Simulation summary

At the HSE06 (relaxed in HSE06) level, N occupying the oxygen site in amorphous 5:1:6 In-Ga-Zn oxide (O site, d(O–Zn) = 1.94, 1.97, 2.03 Å and d(O–In) = 2.10 Å in the defect-free cell) (remark: a learned potential made the glass; not checked against measurements, and a related check on crystals missed; the RPA puts such levels lower in energy; one site in one model) shows an E_c − ε(−/+) of 0.44 eV.

According to r2SCAN-D4//ωB97X-D3(BJ), the gas-phase dissociative ionization e⁻ + GeMe2Cl → GeMe2⁺ + Cl + 2 e⁻ (remark: not checked against measurements) has a 0 K thermochemical limit for the reaction of 11.09 eV.

At the r2SCAN+rVV10 level, 2,2,6,6-tetramethyl-3,5-heptanedione (enol) adsorbed on TiN(111), with a full layer of O in the places of the next N (molecular adsorbate, areal density 0.68 nm⁻²) (remark: not checked against measurements; an idealized termination; a bond of the surface opens) shows an adsorption energy (negative if bound) of -1.37 eV.

According to harmonic transition-state theory on RPBE//rev-vdW-DF2, the surface step Al(CH3)* + H* → Al* + CH4* on a NiAl(110) surface terminated by both Al and Ni has a log10(k_f/s⁻¹) at 200 °C, per site at unit coverages of -7.7, a log10(k_f/s⁻¹) at 300 °C, per site at unit coverages of -4.1, a log10(k_f/s⁻¹) at 400 °C, per site at unit coverages of -1.6 and a log₁₀(k_−1/s⁻¹), reverse step, per site with θ = 1 for each reacting adsorbate, T = 300 °C of 0.3.

At the CCSD(T)//PBE0-D3(BJ) level, the gas-phase reaction RhI3 + H2 → RhHI2 + HI (remark: not checked against measurements; a ground state's spin is unsure) shows a reaction enthalpy ΔH_r at T = 298 K of 49.0 kJ mol⁻¹.

At the r2SCAN on HSE06 geometries level, Fe on Hf's site in monoclinic HfO2 in P21/c (charge +1, spin 5/2, about C1 symmetry, nucleus: O with 1 Fe at 1.87 Å and 2 Hf at 2.09 to 2.10 Å, 1.87 Å from the atom with the most spin) (remark: in a test radical the isotropic part was over 25% off the all-electron value) shows a ¹⁷O A_iso of -4.11 MHz and an anisotropic ¹⁷O hyperfine coupling constant b (A∥ = a + 2b) of 2.86 MHz.

At the hybrid DFT (HSE06) level, a W interstitial defect (W_i) in diamond cubic Si (neutral charge state) (remark: from a small supercell, whose images affect the defect strongly) shows a nearest-neighbor W–Si distance (4 Si atoms) of 2.44 angstrom, a spring constant along the W–Si axis for each of the 4 nearest Si atoms of 6.7 eV/Å², an interatomic distance r between W and its 5th–10th closest Si atoms of 2.74 angstrom and a W–Si stretching force constant for the 5th to 10th nearest Si atoms of 3.1 eV/Å².

At the ωB97M(2)//PBE0-D3(BJ) level, the gas-phase reaction AlH2(hmds) → AlH + SiMe3(NHSiMe3) (hmds: bis(trimethylsilyl)amido) (remark: not checked against measurements) shows a reaction enthalpy ΔH_r at T = 298 K of 210.6 kJ mol⁻¹.